DFT results

| Formula | Space group | Theory | Remark | Result |
|---|---|---|---|---|
| Gd6FeCl10 | P-1 | r2SCAN+rVV10 | - | calculated band gap 0.5 eV |
| C7H6CoN4 | C2/c | r2SCAN+rVV10 | - | electrons per atom (filled shells, H 1s) 0.7; band centre from the valence band top (filled shells, H 1s) -6.74 eV |
| ErPtGe | Pnma | DFT-r2SCAN | - | plasma frequency 4.10 eV; rms Fermi velocity 5.68 ×10⁵ m/s; resistivity times mean free path 17.7 ×10⁻¹⁶ Ω m²; lowest plasma frequency 3.51 eV; highest plasma frequency 4.98 eV; resistivity times mean free path along best axis 11.8 ×10⁻¹⁶ Ω m² |
| KTb(C2O4)(SO4)·H2O | P21/c | r2SCAN+rVV10 | - | electron density of states mass 4.4 m_e; effective density of conduction states at 300 K 2.4e+20 per cm³; distance to the next conduction band 0.00 eV; hole mass 20 m_e; hole density of states mass 14 m_e; effective density of valence states at 300 K 1.3e+21 per cm³ |
| NiGeTeO6 | P-31c | r2SCAN+U | - | electrons per atom (filled shells, Te 5s) 0.7; band centre from the valence band top (filled shells, Te 5s) -9.80 eV; electrons per atom (filled shells, Te 5p) 1.2; band centre from the valence band top (filled shells, Te 5p) -5.54 eV; electrons per atom (filled shells, O 2p) 5.0; band centre from the valence band top (filled shells, O 2p) -2.83 eV |
| WIr5Ga4 | P4/mmm | DFT-r2SCAN | - | reflectance (450 nm) 46 %; reflectance (550 nm) 52 %; reflectance (633 nm) 58 %; reflectance (650 nm) 58 % |
| Zr3Cu | Imm2 | DFT-r2SCAN | - | reflectance (450 nm) 58 %; reflectance (550 nm) 55 %; reflectance (633 nm) 58 %; reflectance (650 nm) 59 % |
| Nb5W4Al | P4/mmm | DFT-r2SCAN | - | shear modulus 79.1 GPa; Young's modulus 212 GPa; Poisson ratio 0.34; density 12.1 g/cm³; hydrostatic bulk modulus 218 GPa; universal anisotropy index 0.14 |
| ScHf2NbCo8 | R3m | DFT-r2SCAN | - | plasma frequency 2.60 eV; rms Fermi velocity 2.24 ×10⁵ m/s; resistivity times mean free path 17.9 ×10⁻¹⁶ Ω m²; lowest plasma frequency 2.52 eV; highest plasma frequency 2.65 eV; resistivity times mean free path along best axis 17.2 ×10⁻¹⁶ Ω m² |
| Sc4Au3Zn | R-3m | DFT-r2SCAN | - | permittivity at 633 nm (ε1) -1.2; permittivity at 633 nm (ε2) 8.7 |
| YCu3Ga2 | Cmmm | DFT-r2SCAN | metallic, and in good metals electrons carry most of the heat | electronic thermal conductivity by Wiedemann Franz at 300 K 61 W/(m K); bulk over shear modulus 1.79; longitudinal sound speed 5.19 km/s; transverse sound speed 2.94 km/s; mean sound speed 3.27 km/s; Debye temperature 390 K; minimum lattice thermal conductivity 0.99 W/(m K) |
| Sr2Rh2Al3 | C2/m | DFT-r2SCAN | - | interband ε2 (0.5 eV) 56; interband ε2 (0.75 eV) 52; interband ε2 (1 eV) 34; interband ε2 (1.25 eV) 24; interband ε2 (1.5 eV) 14; interband ε2 (2 eV) 9.8 |